DFT results

K3AuO3 (space group P21/c) by DFT (r2SCAN) => average K Bader charge 0.82 e, average Au Bader charge 0.94 e, average O Bader charge -1.13 e
La5Mg4Zn4 (space group I4/m) by DFT (r2SCAN) => average La Bader charge 0.95 e, average Mg Bader charge 0.99 e, average Zn Bader charge -2.18 e
Cu6Zn8Si (space group R-3) by DFT (r2SCAN) => average Cu Bader charge -0.30 e, average Zn Bader charge 0.21 e, average Si Bader charge 0.12 e
BaZn2Ga6 (space group P4/mmm) by DFT (r2SCAN) => average Ba Bader charge 1.24 e, average Zn Bader charge -0.13 e, average Ga Bader charge -0.16 e